The reaction HfBr2* + 2 F* → Hf vacancy + HfF2Br2(g) at a top Hf atom (originally bonded to already come out onto the surface, 6.3 Å from its site, and has 6 F) on fluorinated m-HfO2(-111) with 18.3 F/nm² (after surface restructuring, in a cell of 1.31 nm²) was studied in r²SCAN+rVV10 (remark: not checked against measurements; the surface has many rebuilt forms, and lower ones may exist; the surface is metastable, as it has a lower form), where its etch product desorption energy equals 2.95 eV.
Within r²SCAN+rVV10, the reaction Al(py)2* + 3 F* → AlF3(py)2(g) (py = pyridine) at the added Al atom (originally bonded to 5 F) on α-AlF3(01-12) with an added AlF3 monomer (1.92 nm² supercell) (remark: not checked against measurements; a state may be metastable; crowded by its periodic images) is found to have an etch product desorption energy of 3.82 eV.
Within rev-vdW-DF2//r²SCAN+rVV10, the reaction Hf(Me2amd)3* + F* → Hf vacancy + HfF(Me2amd)3(g) (Me2amd = N,N'-dimethylacetamidinate) at a top Hf atom (originally bonded to 6 F) on HfF4 (100) surface (1.52 nm² supercell) (remark: not checked against measurements; a state may be metastable) is found to have an etch product desorption energy of 3.15 eV.
The reaction Ga(NH3)* + 3 F* → Ga vacancy + GaF3(NH3)(g) at a top Ga atom (originally bonded to 3 F and 2 O) on fluorinated β-Ga2O3(010), with 11.6 F per nm² (1.37 nm² cell) was studied in rev-vdW-DF2//r²SCAN+rVV10 (remark: not checked against measurements; the surface is metastable, as it has a lower form), where its etch product desorption energy equals 4.42 eV.
The reaction Zn(CH3)* + F* → Zn vacancy + ZnF(CH3)(g) at a top Zn atom (originally bonded to 4 F and 1 O) on fluorinated wurtzite ZnO(10-10), with 11.9 F per nm² (1.34 nm² cell) was studied in ωB97M-V//r²SCAN+rVV10 (remark: not checked against measurements; the surface is metastable, as it has a lower form), where its etch product desorption energy equals 1.81 eV.
The reaction ZnI* + F* → Zn vacancy + ZnFI(g) at a top Zn atom (originally bonded to 5 F) on ZnF2 (110) surface (1.65 nm² supercell) was studied in ωB97M-V//r²SCAN+rVV10 (remark: not checked against measurements), where its etch product desorption energy equals 3.38 eV.
The reaction Hf(CH3)* + 3 F* → Hf vacancy + HfF3(CH3)(g) at a top Hf atom (originally bonded to already come out onto the surface, 6.3 Å from its site, and has 6 F) on fluorinated monoclinic HfO2(-111), with 18.3 F per nm² (in a rebuilt form of the surface, 1.31 nm² cell) was studied in HSE06-D3(BJ)//r²SCAN+rVV10 (remark: not checked against measurements; the surface has many rebuilt forms, and lower ones may exist; the surface is metastable, as it has a lower form), where its etch product desorption energy equals 2.54 eV.
The reaction Ga* + 3 F* → Ga vacancy + GaF3(g) at a top Ga atom (originally bonded to 5 F) on GaF3(01-12) at its fivefold site (2.01 nm² supercell) was studied in rev-vdW-DF2//r²SCAN+rVV10 (remark: not checked against measurements), where its etch product desorption energy equals 3.73 eV.
The reaction AlCl2* + F* → Al vacancy + AlFCl2(g) at a top Al atom (originally bonded to 3 F and 3 O) on fluorinated alpha-Al2O3(0001), 10.2 F/nm² (after surface restructuring, in a cell of 1.37 nm²) was studied in r²SCAN+rVV10 (remark: not checked against measurements; a state may be metastable; the starting site has a lower form; the surface has many rebuilt forms, and lower ones may exist), where its etch product desorption energy equals 4.75 eV.
Within r²SCAN+rVV10, the reaction Co(NMe3)2* + 2 Cl* → Co vacancy + CoCl2(NMe3)2(g) at a top Co atom (originally bonded to 5 Cl) on CoCl2(10-14) (1.49 nm² cell) (remark: not checked against measurements) is found to have an etch product desorption energy of 1.62 eV.
The reaction Zr(acac)* + 3 F* → Zr vacancy + ZrF3(acac)(g) at a top Zr atom (originally bonded to 6 F) on (100) face of β-ZrF4 (1.54 nm² supercell) was studied in HSE06-D3(BJ)//r²SCAN+rVV10 (remark: not checked against measurements), where its etch product desorption energy equals 3.96 eV.
Within ωB97M-V//r²SCAN+rVV10, the reaction InH3* → In vacancy + InH3(g) at a top In atom (originally bonded to 6 F) on InF3 (01-12) surface (1.17 nm² supercell) (remark: not checked against measurements; a state may be metastable) is found to have an etch product desorption energy of 2.67 eV.